{"compound": "tetragonal Ba2AuGa3Al4", "space_group": "P-4m2", "system": "neutral Al_Ga (5-fold site), relative to the pure elements, supercell of 30 atoms", "method": "HSE06 hybrid DFT", "remark": "doubtful: it includes the strain energy of another functional's geometry", "ΔEf [eV]": 0.38}
{"compound": "monoclinic In2GaAl3P6", "space_group": "C2", "system": "neutral Al_In (site 1 of 2), relative to the pure elements, supercell of 36 atoms", "method": "r2SCAN meta-GGA", "ΔEf [eV]": -0.77}